Compound & Space group & System & experiment & Method & Remark & Result \\
\hline
Ga4 Mn2 Y1 & I4/mmm & (101) slab, 12.1 Å thick layer & - & HSE06 & - & calculated VBM–CBM gap 0.0 eV \\
Au2 Ho1 In1 & Fm-3m & (110) slab, 9.8 Å thick layer & - & PBEsol & - & magnetic moment 0.9 Bohr magnetons per atom \\
As4 In7 P3 & Imm2 & neutral H in an interstitial position, supercell of 28 atoms & - & r2SCAN & - & largest host-atom relaxation distance 0.510 Å \\
Ca1 Mg3 Sr2 & P4/mmm & (110) slab, 11.5 Å thick layer & - & PBEsol & - & E$_{surf}$ 0.6 J m-2 \\
Fr2 Te3 Zn2 & C2/m & - & - & PET-MAD-S 1.6 (machine-learned potential) & - & G$_{Hill}$ 10.41 GPa; VRH-averaged elastic modulus E 26.25 GPa; ν$_H$ 0.261; speed of sound (longitudinal, polycrystalline) 2.370 km/s; polycrystalline transverse sound velocity 1.348 km/s; elastic-constant Debye temperature T$_D$ 130.7 K \\
AuSnBi & F-43m & - & - & PET-OMAD-S (machine-learned potential) & - & E$_{form}$ -0.1 eV/atom \\
F6 Fr2 Ga1 Rb1 & Fm-3m & neutral Rb on the Fr site, relative to the pure elements, supercell of 30 atoms & - & PBEsol & - & formation energy E$_f$ 0.0 eV \\
Mg1 Ni1 O2 & Pmmm & N at the O position (next to 4 Mg and 2 Ni), 1 of 24 replaced & - & HSE06 & doubtful: it includes the strain energy of another functional's geometry & substitutional energy 5.5 eV \\
Cu2 Ge1 Hg1 Se2 Te2 & Fmm2 & - & - & PBEsol & - & density of states within about 0.2 eV of the Fermi energy 0.098 states/eV per atom; G$_{Hill}$ 21.70 GPa; VRH-averaged elastic modulus E 57.99 GPa; ν$_H$ 0.336; speed of sound (longitudinal, polycrystalline) 3.632 km/s; polycrystalline transverse sound velocity 1.804 km/s \\
Bi1 In4 Te3 & I4/mmm & neutral Te on the Bi site, supercell of 32 atoms & - & r2SCAN & - & density of states within about 0.4 eV of the Fermi energy 0.368 states/eV per atom \\
Ag2 In1 Zr1 & P4mm & - & - & MGGAC & - & density of states within about 0.4 eV of the Fermi energy 0.569 states/eV per atom \\
Ag3SF2 & C2/m & Br substituting for S, 1 in 5 & - & PBEsol & - & lattice parameter a 6.159 Å; b-axis length 10.39 Å; lattice parameter c 3.580 Å; mean dopant–neighbour distance over the 6 closest atoms 2.766 Å; ΔV/V (per-atom volumes) 0.058 % \\
Ag1 Au1 Te1 & C2/m & Co at the Ag position, 1 of 8 replaced & - & PBEsol & - & density of states within about 0.4 eV of the Fermi energy 0.354 states/eV per atom; spin polarization near the Fermi level -24.89 %; total spin magnetic moment of the cell 1.83 Bohr magnetons; maximum spin magnetic moment on a single atom 1.458 Bohr magnetons \\
Na2 Sc1 Se4 Y1 & P2/m & neutral Sc monovacancy, supercell of 32 atoms & - & r2SCAN & - & avg. 1NN radial relaxation around the defect (+ outward, − inward) 0.125 Å; largest host-atom relaxation distance 0.145 Å \\
Cd3 Hg1 Se2 Te2 & Cm & Sb at the Te position (next to 2 Cd and 2 Hg), 1 of 8 replaced & - & r2SCAN & - & substitutional energy 1.4 eV \\
monoclinic 1T'-WTe$_2$ & - & sheet, 1 layer thick & - & r2SCAN+D3(BJ) & - & avg. NN distance r$_{NN}$ 2.742 Å; separation of the outermost nuclei along the surface normal 4.149 Å; lattice parameter a 3.490 Å; b-axis length 6.278 Å \\
ScAgZn2 & Fm-3m & (110) surface, 4.5 Å film & - & r2SCAN+SOC & - & calculated VBM–CBM gap 0.0 eV \\
MnZnGa2 & P4/mmm & Re substituting for Mn, 1 in 8 & - & BEEF-vdW & doubtful: it includes the strain energy of another functional's geometry & substitutional energy 1.2 eV \\
Hg1 La1 Pd3 Rh1 & R3m & - & - & BEEF-vdW & - & V/N 19 Å³ per atom \\
Al4 Fe5 Ga1 & P4/mmm & (110) slab, 4.0 Å thick layer & - & MACE-MPA-0 (machine-learned potential) & - & E$_{surf}$ 1.5 J m-2 \\
CoCuInBi & Pmn21 & - & - & PBEsol & - & E$_{form}$ 0.1 eV/atom \\
Bi1 F3 & Cmcm & - & - & PBEsol & - & calculated VBM–CBM gap 4.8 eV \\
Fe3Si & Fm-3m & - & ordered moment 2.23 μB (DO3, for Fe, D site, 8 nearest Fe neighbours, neutron diffraction) & TM & - & density of states within about 0.4 eV of the Fermi energy 0.866 states/eV per atom; spin polarization near the Fermi level 16.91 %; maximum spin magnetic moment on a single atom 2.462 Bohr magnetons \\
In1 N4 Sc2 Y1 & P2/m & neutral In on the Y site, supercell of 32 atoms & - & HSE06 & - & calculated maximum gap around the Fermi energy 2.055 eV; calculated electronic gap between occupied and empty levels 2.055 eV \\
Cu1 H2 O5 Se1 & P-1 & neutral H monovacancy (site 2 of 2), supercell of 36 atoms & - & PBEsol+D3(BJ) & doubtful & total spin magnetic moment of the cell 1 Bohr magnetons; maximum spin magnetic moment on a single atom 0.597 Bohr magnetons \\
PdF4 & Fdd2 & (100) surface, 13.8 Å film & - & LDA & doubtful: it includes the strain energy of another functional's geometry & E$_{surf}$ 1.1 J m-2 \\
Mo3 Ta1 W1 & I4mm & - & - & SevenNet-0 (machine-learned potential) & - & E$_{form}$ -0.1 eV/atom \\
Cu16 Ga4 Gd1 Sc3 & P-43m & - & - & PBEsol & - & magnetic moment 0.3 Bohr magnetons per atom \\
Co2 N2 Sr1 & I4/mcm & (100) slab, 12.0 Å thick layer & - & r2SCAN+rVV10 & - & E$_{vac}$ − E$_F$ 3.3 eV \\
Cd6SSeTe4 & Cm & neutral Cd vacancy (site 2 of 6), 24-atom cell, from the pure elements & - & SCAN+rVV10 & doubtful: it includes the strain energy of another functional's geometry & formation energy E$_f$ 2.6 eV \\
beta-SeO$_2$ & - & H at the O position (site 3 of 3), 1 of 16 replaced & - & v2-sregTM & - & total spin magnetic moment of the cell 1.004 Bohr magnetons; maximum spin magnetic moment on a single atom 0.331 Bohr magnetons \\
Ga1 Mg1 Pd4 Zn2 & P4/mmm & - & - & WC & - & density of states within about 0.4 eV of the Fermi energy 0.308 states/eV per atom \\